compound & space group & theory & result \\
\hline
CoRh$_{2}$ & Cm, #8 & r²SCAN & elastic constant (C46) 5.2 GPa \\
Ba$_{6}$IrN & C2/m, #12 & r²SCAN+rVV10 & elastic constant (C46) -3.2 GPa \\
InBr & Cmcm, #63 & r²SCAN+rVV10 & elastic constant (C11) 29.3 GPa; elastic constant (C12) 14.3 GPa; elastic constant (C13) 21.8 GPa; elastic constant (C22) 33.9 GPa; elastic constant (C23) 12.9 GPa; elastic constant (C33) 30.6 GPa \\
BaSrTiS$_{4}$ & P2$_{1}$/m, #11 & r²SCAN+rVV10 & elastic constant (C46) -6.2 GPa \\
CaCu$_{2}$Ga$_{5}$ & Immm, #71 & r²SCAN & elastic constant (C11) 134 GPa; elastic constant (C12) 51.8 GPa; elastic constant (C13) 30.7 GPa; elastic constant (C22) 158 GPa; elastic constant (C23) 58.0 GPa; elastic constant (C33) 136 GPa \\
BeCr$_{2}$O$_{4}$ & Pnma, #62 & r²SCAN+U & elastic constant (C44) 138 GPa; elastic constant (C55) 140 GPa; elastic constant (C66) 124 GPa \\
ScW$_{4}$O$_{12}$ & C2/m, #12 & r²SCAN+U & elastic constant (C11) 305 GPa; elastic constant (C12) 49.6 GPa; elastic constant (C13) 128 GPa; elastic constant (C22) 375 GPa; elastic constant (C23) 32.7 GPa; elastic constant (C33) 304 GPa \\
C18H18AuN6NaO2S6 & P-1, triclinic & r²SCAN+rVV10 & elastic constant (C45) 0.6 GPa; elastic constant (C46) -0.6 GPa; elastic constant (C56) -1.5 GPa \\
double perovskite LiNd$_{2}$IrO$_{6}$ & - & r²SCAN & elastic constant (C11) 185 GPa; elastic constant (C12) 94.5 GPa; elastic constant (C13) 91.3 GPa; elastic constant (C22) 146 GPa; elastic constant (C23) 99.1 GPa; elastic constant (C33) 222 GPa \\
Dy$_{2}$OS$_{2}$ & P2$_{1}$/c, #14 & r²SCAN & elastic constant (C44) 52.8 GPa; elastic constant (C55) 40.8 GPa; elastic constant (C66) 60.2 GPa; elastic constant (C15) -12.8 GPa; elastic constant (C25) -2.2 GPa; elastic constant (C35) -6.8 GPa \\
beta-Ta & P$\bar{4}$2$_{1}$m, #113 & r²SCAN & elastic constant (C11) 314 GPa; elastic constant (C12) 142 GPa; elastic constant (C13) 152 GPa; elastic constant (C33) 321 GPa; elastic constant (C44) 47.9 GPa; elastic constant (C66) 75.7 GPa \\
LaMg$_{9}$Ga$_{3}$ & C2/m, #12 & r²SCAN & elastic constant (C46) -1.1 GPa \\
Ba(PF$_{6}$)$_{2}$ & P1, #1 & r²SCAN+rVV10 & elastic constant (C45) -0.3 GPa; elastic constant (C46) -1.0 GPa; elastic constant (C56) 0.9 GPa \\
Na3FeF6 & P21/c & r²SCAN+U & elastic constant (C46) -1.5 GPa \\
LaY$_{2}$TaO$_{7}$ & Cmcm, #63 & r²SCAN & elastic constant (C44) 99.9 GPa; elastic constant (C55) 90.5 GPa; elastic constant (C66) 90.3 GPa \\
Ti$_{3}$Pd$_{2}$In$_{3}$ & Immm, #71 & r²SCAN & elastic constant (C44) 70.3 GPa; elastic constant (C55) 77.5 GPa; elastic constant (C66) 41.9 GPa \\
La$_{4}$Ni$_{3}$O$_{8}$ & I4/mmm, #139 & r²SCAN+U & elastic constant (C11) 270 GPa; elastic constant (C12) 137 GPa; elastic constant (C13) 64.5 GPa; elastic constant (C33) 228 GPa; elastic constant (C44) 32.8 GPa; elastic constant (C66) 109 GPa \\
Rb$_{2}$CoSe$_{2}$ & Ibam, #72 & r²SCAN+rVV10 & elastic constant (C11) 39.1 GPa; elastic constant (C12) 16.7 GPa; elastic constant (C13) 15.3 GPa; elastic constant (C22) 47.4 GPa; elastic constant (C23) 9.6 GPa; elastic constant (C33) 55.8 GPa \\
C$_{10}$H$_{16}$Cu$_{3}$N$_{10}$Zn & P$\bar{1}$, #2 & r²SCAN+rVV10 & elastic constant (C45) 0.1 GPa; elastic constant (C46) 0.5 GPa; elastic constant (C56) 1.8 GPa \\
Cr$_{2}$SnGeO$_{8}$ & C2/m, #12 & r²SCAN+U & elastic constant (C44) 136 GPa; elastic constant (C55) 119 GPa; elastic constant (C66) 46.2 GPa; elastic constant (C15) 8.1 GPa; elastic constant (C25) -3.4 GPa; elastic constant (C35) 3.1 GPa \\
Y2Cu3Zn2 & C2/m & r²SCAN & elastic constant (C44) 36.4 GPa; elastic constant (C55) 22.8 GPa; elastic constant (C66) 29.1 GPa; elastic constant (C15) -8.2 GPa; elastic constant (C25) -9.2 GPa; elastic constant (C35) 4.9 GPa \\
Ca$_{3}$GaP$_{3}$ & Pnma, #62 & r²SCAN & elastic constant (C44) 40.5 GPa; elastic constant (C55) 37.1 GPa; elastic constant (C66) 36.0 GPa \\
V$_{6}$NiIr & Pm$\bar{3}$, #200 & r²SCAN & elastic constant (C11) 428 GPa; elastic constant (C12) 138 GPa; elastic constant (C44) 95.4 GPa \\
Bi$_{2}$O$_{2}$Se & C2/c, #15 & r²SCAN+rVV10 & elastic constant (C44) 3.7 GPa; elastic constant (C55) 34.7 GPa; elastic constant (C66) 17.2 GPa; elastic constant (C15) -5.2 GPa; elastic constant (C25) -1.8 GPa; elastic constant (C35) -19.5 GPa \\